Calculated properties

According to DFT (r2SCAN), Al10CaPd2 (Cmcm, orthorhombic) has a quadrupole coupling size (Pd) of 22.6 MHz and a highest NQR line (Pd) of 6.09 MHz.
According to r2SCAN+U+rVV10, Br2Ca3Cu2O4 (I4/mmm, tetragonal) has a quadrupole coupling size (O) of 6.19 MHz, a highest NQR line (O) of 1.82 MHz, a field gradient Vzz (Br) of -0.98 ×10²¹ V/m², a field gradient's asymmetry (Br) of 0.00, a quadrupole coupling size (Br) of 7.29 MHz and a highest NQR line (Br) of 3.64 MHz.
At the r2SCAN+rVV10 level, BaPtCuBi2 (P21/m) shows a quadrupole coupling size (Cu) of 3.56 MHz and a highest NQR line (Cu) of 2.05 MHz.
According to DFT (r2SCAN), CoGa2Pd (P4/mmm, tetragonal) has a quadrupole coupling size (Pd) of 7.33 MHz, a highest NQR line (Pd) of 2.20 MHz, a field gradient Vzz (Ga) of 0.69 ×10²¹ V/m², a field gradient's asymmetry (Ga) of 0.00, a quadrupole coupling size (Ga) of 2.87 MHz and a highest NQR line (Ga) of 1.43 MHz.
At the r2SCAN+rVV10 level, C3H6KNO5 (P21/c) shows a quadrupole coupling size (N) of 5.57 MHz and a highest NQR line (N) of 5.47 MHz.
At the r2SCAN+U level, CuMgMn3O8 (C2/m, monoclinic) shows a quadrupole coupling size (Mg) of 8.54 MHz and a highest NQR line (Mg) of 2.52 MHz.
At the DFT (r2SCAN) level, δ2-MoN shows a quadrupole coupling size (N) of 0.598 MHz and a highest NQR line (N) of 0.449 MHz.
At the DFT (r2SCAN) level, OSc2Se2 (Ibam, orthorhombic) shows a quadrupole coupling size (O) of 0.561 MHz, a highest NQR line (O) of 0.157 MHz, a field gradient Vzz (Se) of -3.26 ×10²¹ V/m² and a field gradient's asymmetry (Se) of 0.77.
At the DFT (r2SCAN) level, C2GdNi (Amm2, orthorhombic) shows a quadrupole coupling size (Ni) of 4.80 MHz, a highest NQR line (Ni) of 2.54 MHz, a field gradient Vzz (C) of -2.98 ×10²¹ V/m² and a field gradient's asymmetry (C) of 0.28.
According to r2SCAN+rVV10, NbOF3 (P-421m) has a quadrupole coupling size (O) of 0.842 MHz and a highest NQR line (O) of 0.236 MHz.
According to DFT (r2SCAN), AgHfPd (C2/m, monoclinic) has a quadrupole coupling size (Pd) of 108 MHz, a highest NQR line (Pd) of 32.3 MHz, a field gradient Vzz (Ag) of -4.36 ×10²¹ V/m² and a field gradient's asymmetry (Ag) of 0.19.
At the DFT (r2SCAN) level, GaNSc2Ti (P4/mmm, tetragonal) shows a quadrupole coupling size (Ti) of 64.7 MHz, a highest NQR line (Ti) of 13.9 MHz, a field gradient Vzz (Ga) of -1.87 ×10²¹ V/m², a field gradient's asymmetry (Ga) of 0.00, a quadrupole coupling size (Ga) of 7.74 MHz and a highest NQR line (Ga) of 3.87 MHz.